PBEsol+D3 predicts that BaB₆ (110) (space group Pm3̄m, No. 221) (12.0 Å film) has a vacuum work function of 4.64 eV. In the lab, BaB6 (Pm-3m) shows a work function of 3.45 eV (Richardson work function, thermionic emission).
r2SCAN predicts that Ge substituting for As (3-fold site) in MoNiAs (space group P-62m) (1 in 9) has a substitution energy of -0.09 eV.
WC predicts that Pb substituting for Cd in zinc-blende CdTe (space group F-43m) (1 in 16) has a calculated maximum bandgap in the neighbourhood of the Fermi energy of 0.597 eV and a calculated highest occupied to lowest unoccupied eigenvalue gap of 0.597 eV. As measured, undoped CdTe (sphalerite, F-43m) has a band gap of 1.5 eV (at Γ).
MACE-MPA-0 (machine-learned potential) gives Sn substituting for Ga (next to 8 Ga and 1 Ge) in Ga8Ge (space group C2/m) (1 in 24) (remark: doubtful) a substitution energy of 0.24 eV.
HSE06 predicts that Cd5SSe4 (space group I-4m2) has a unit-cell parameter a of 4.310 Å, a c-axis length of 30.43 Å, a density of 5.348 g/cm^3, a ⟨d_NN⟩ of 2.630 Å and a shortest interatomic distance of 2.571 Å.
SevenNet-0 (machine-learned potential) predicts that AlZnY₂ (110) (space group Fm3̄m, No. 225) (12.6 Å film) has a surface energy of 0.89 J/m².
HSE06 predicts that Ge substituting for Pb in AuCu3-type UPb3 (space group Pm-3m) (1 in 24) (remark: not the ground state) has a DOS near E_F (about ±0.4 eV) of 0.498 states/eV per atom, a spin polarisation in the vicinity of the Fermi level of 7.49 %, a net magnetic moment of the simulation cell (spin only) of 23.1 Bohr magnetons and a maximum local spin moment of 2.707 Bohr magnetons.
r²SCAN+SOC predicts that Sc substituting for Zr (13-fold site) in Zr6RuBi2 (space group P31m) (1 in 18) (remark: doubtful: it includes the strain energy of another functional's geometry) has a substitution energy of -0.27 eV.
PBEsol predicts that W₃P₂N (space group P6̄2c, No. 190) has a V/N of 13.0 Å^3/atom.
r2SCAN predicts that Au₂Ti (101) (space group I4/mmm, No. 139) (15.8 Å film) has a surface energy of 1.94 J/m².
HSE06 predicts that Bi_Te in AlCd₂AgTe₄ (space group I4̄2m, No. 121) (1 in 16) has a calculated maximum bandgap in the neighbourhood of the Fermi energy of 0.638 eV, a calculated highest occupied to lowest unoccupied eigenvalue gap of 0.219 eV, a net magnetic moment of the simulation cell (spin only) of 1 Bohr magnetons and a maximum local spin moment of 0.293 Bohr magnetons.
r²SCAN+D3(BJ)-ATM predicts that Au_Hg (site 2 of 2) in Hg₃SnSe₄ (space group I4̄2m, No. 121) (1 in 12) has a substitution energy of 0.49 eV.